Formula, Symmetry, Functional, Remark, Mixing energy relative to GaAs and GaSb in the F-43m structure [meV per atom]
Ga4SbAs3, #215, CHGNet 0.3.0 (machine-learned potential), -, 4.016
CuAu-ordered Ga2SbAs, P-4m2, HSE03, doubtful: it includes the strain energy of another functional's geometry, 34.78